First-principles data

crystal, symmetry, case, functional, remark, result
Co₄Y₃As₄, "Immm, #71", -, PET-OMat-S (machine-learned potential), -, volume 17.1 Å3/atom
PdSrSb₂O₆, "R3, #146", with the lattice vectors of SrPdBi₂O₆, DFT (PBEsol), -, calculated lowest direct band-gap energy E_dir 0.559 eV
B₄N₃P, "Amm2, #38", -, rSCAN, doubtful: it includes the strain energy of another functional's geometry, formation energy per atom -0.60 eV/atom
Fe₂Ba₂OSe₂Br₂, "I4/mmm, #139", -, CHGNet 0.3.0 (machine-learned potential), doubtful: the cell is unstable against strain in DFT, bulk modulus 48 GPa
MoTiNb₂, "P4/mmm, #123", -, RPA@r2SCAN, -, formation energy per atom -0.02 eV/atom
ordered V₃Te₀.₅Se₀.₅, "P3, #143", under an applied pressure of 3 GPa, DFT (PBEsol), -, mean density of states in a window of roughly ±0.4 eV centred on E_F 0.616 states/eV per atom
SnAgNi₄, "C2/m, #12", -, r2SCAN meta-GGA, doubtful: it includes the strain energy of another functional's geometry, formation energy per atom 0.09 eV/atom
Sn₂RuNiSr, "P4/nmm, #129", -, r2SCAN meta-GGA, -, mean density of states in a window of roughly ±0.2 eV centred on E_F 0.606 states/eV per atom
RhTa₃, "Cmcm, #63", -, r2SCAN meta-GGA, -, bulk modulus 227 GPa
Ga₂PbIr₂, "P6₃/mmc, #194", -, HSE06 hybrid DFT, -, bulk modulus 137 GPa
SnInAu₂, "P4/mmm, #123", with the lattice vectors of Au₂AgSn, HSE12s, doubtful, ⟨v_F⟩ 10.29 10⁵ m/s
CdPb4Se3Te2, Cm, on the lattice of CdHg4Se3Te2, r2SCAN+rVV10, -, calculated band gap 0.53 eV